Computed values

Compound & Space group & Case & Functional & Remark & Substitution energy [eV] \\
\hline
1T-PtSe2 & P-3m1 & In substituting for Pt, 1 in 9 & r2SCAN+rVV10 & doubtful: it includes the strain energy of another functional's geometry & 0.2 \\
Al$_{2}$B$_{4}$N$_{5}$As & R3, #146 & Cd-for-Al substitution (site 2 of 2), 1 out of 8 & PBEsol+D3(BJ) & doubtful: it includes the strain energy of another functional's geometry & 5.5 \\
Co$_{5}$Ga$_{3}$ & Cmmm, #65 & In-for-Ga substitution (8-fold site), 1 out of 12 & MACE-MPA-0 (machine-learned potential) & - & 1.3 \\
fluorite-type PtSn$_{2}$ & - & Zn-for-Pt substitution, 1 out of 8 & MACE-MPA-0 (machine-learned potential) & - & 1.7 \\
Mg$_{2}$La$_{3}$Au$_{3}$Sn & Amm2, #38 & Zn-for-Mg substitution, 1 out of 8 & HSE06 & doubtful: it includes the strain energy of another functional's geometry & 0.2 \\
BaYAgS$_{2}$Se & Cmcm, #63 & As-for-Se substitution, 1 out of 6 & HSE06 & doubtful: it includes the strain energy of another functional's geometry & 2.6 \\
RhAuSn$_{2}$ & P$\bar{3}$m1, #164 & Ru-for-Rh substitution, 1 out of 9 & MS-PBEl & doubtful: it includes the strain energy of another functional's geometry & 1.0 \\
TiSn$_{4}$S$_{5}$Se$_{5}$ & P3m1, #156 & Br-for-Se substitution (site 3 of 5), 1 out of 15 & r2SCAN+D3(BJ) & doubtful & -0.2 \\